First-principles data

Q: What does ensemble Monte Carlo (on r²SCAN's valleys corrected by HSE06, with an input set by hand) give for chalcopyrite MgSnAs2 (bands: hse06, direction: fastest, kelvin: 600, field: 100, length: 50, alpha: 0.68) (remark: with an input chosen by hand)?
A: The peak electron drift velocity at 600 K is 1.179 10⁷ cm/s, the electric field to reach 90% of the maximum electron drift velocity at 600 K is 6.3 kV/cm, the electron peak-velocity field at 600 K is 8.4 kV/cm, the (v_peak − v_d(2E_peak))/v_peak for electrons at 600 K is 37 %, the electron drift velocity v_d (E = 100 kV/cm, T = 600 K) is 0.31 10⁷ cm/s and the electron ⟨E⟩ at 100 kV/cm, 600 K is 0.681 eV.

Task: estimate the ensemble Monte Carlo (on r²SCAN's valleys corrected by HSE06, with an input set by hand) result for Ba2HgO3 (space group R-3m, #166) (bands: hse06, direction: fastest, kelvin: 600, field: 100, length: 50, deformation: 0.5) (remark: with an input chosen by hand, still rising where the simulation ends).
Answer: peak electron drift velocity at 600 K 0.39 10⁷ cm/s